Within rev-vdW-DF2, the splitting of adsorbed MoOCl4 into adsorbed MoOCl3 and one Cl adatom on the Si-terminated (112) face of tetragonal MoSi2 precovered with chlorine at an areal density of 6.5 atoms/nm² (surface cell area 1.24 nm²) (remark: the saddle has no imaginary mode on a rigid slab; the surface itself rearranges; the layer rearranges into a higher form than its reference, and a lower one may exist; may include a further rebuilding of the surface) is found to have a r(Mo···Cl) of the scissile bond in the transition structure of 3.18 angstrom, a total net Bader charge of the adsorbed species in the TS geometry of -2.26 e and a ZPE difference between transition state and initial state of 0.01 eV. the elementary step MoCl4* → MoCl3* + Cl* on Cl-covered Mo(321) with 7.2 preadsorbed Cl atoms per nm² (surface cell area 1.11 nm²) was studied in rev-vdW-DF2 (remark: the saddle has no imaginary mode on a rigid slab; the layer rearranges into a higher form than its reference, and a lower one may exist; the saddle is mainly another motion than the bond's breaking), where its r(Mo···Cl) of the scissile bond in the transition structure equals 2.65 angstrom, its total net Bader charge of the adsorbed species in the TS geometry equals -1.51 e and its ZPE difference between transition state and initial state equals 0.00 eV.